DFT results

GGA-PBEsol run on ordered Ge0.5Si0.5C in P3m1, +3.6% biaxial strain in the (11-20) plane (remark: doubtful) finished: energy relative to the unstrained cell = 43.09 meV/atom
PET-OMat-S+D3(BJ) (machine-learned potential) run on H12CuSnN2O6 in P-1, -3% biaxial strain in the (100) plane finished: energy relative to the unstrained cell = 4.596 meV/atom, mean in-plane stress, positive in tension = -3.438 GPa
RPBE run on bilayer Ruddlesden-Popper Sr3Mo2O7, +2% biaxial strain in the (001) plane (remark: doubtful) finished: energy relative to the unstrained cell = 8.378 meV/atom
GGA-PBEsol run on WPCl, nanosheet, +4% biaxial strain in its plane finished: energy relative to the unstrained cell = 34.97 meV/atom, mean in-plane stress, positive in tension = 4.734 N/m
MACE-MPA-0 (machine-learned potential) run on ordered GaP0.4As0.6 in I-4m2, -2.4% biaxial strain in the (001) plane finished: energy relative to the unstrained cell = 9.042 meV/atom, mean in-plane stress, positive in tension = -2.671 GPa
PET-OMat-S (machine-learned potential) run on ordered W0.25Mo0.75Ru3 in Pmm2, -1% uniaxial strain along [001] finished: energy relative to the unstrained cell = 1.099 meV/atom, uniaxial stress, positive in tension = -2.436 GPa
GGA-PBEsol run on BeGeP2 in I-42d, -1.5% uniaxial strain along [001] finished: energy relative to the unstrained cell = 1.579 meV/atom, uniaxial stress, positive in tension = -1.862 GPa
PET-OMat-S (machine-learned potential) run on Cr2FeRuN in P4/mmm, +2% biaxial strain in the (110) plane finished: energy relative to the unstrained cell = 10.76 meV/atom, mean in-plane stress, positive in tension = 7.529 GPa